{"compound": "interstitial F in amorphous In-Ga-Zn oxide (In:Ga:Zn = 1:2:1)", "system": "Fermi level at the conduction band minimum, against ½F2", "method": "HISS", "remark": "a learned potential made the glass; not checked against measurements", "site-to-site standard deviation of the formation energy in charge state -1 [eV]": 0.23}
{"compound": "vacant O site in amorphous In–Hf–Zn oxide (In:Hf:Zn = 3:1:2)", "system": "Fermi level at the conduction band minimum, against ½O2", "method": "HSE06", "remark": "a learned potential made the glass; not checked against measurements; some of its traps are shallow in r2SCAN, and may ionise in a larger cell; at some sites another trap is over 1 eV lower", "site-to-site standard deviation of the formation energy in charge state 0 [eV]": 0.73}
{"compound": "interstitial hydrogen in amorphous indium aluminum oxide (In:Al = 2:1)", "system": "Fermi level at the conduction band minimum, against ½H2", "method": "r²SCAN", "remark": "a learned potential made the glass; not checked against measurements", "site-to-site standard deviation of the formation energy in charge state +1 [eV]": 0.17, "SD over sites of the formation energy E_f in the -1 charge state (non-hydride configurations excluded at -1) [eV]": 0.22}
{"compound": "interstitial chlorine in amorphous gallium zinc oxide (Ga:Zn = 5:1)", "system": "Fermi level at the conduction band minimum, against ½Cl2", "method": "HSE06 (relaxed in HSE06)", "remark": "a learned potential made the glass; not checked against measurements", "site-to-site standard deviation of the formation energy in charge state -1 [eV]": 0.23}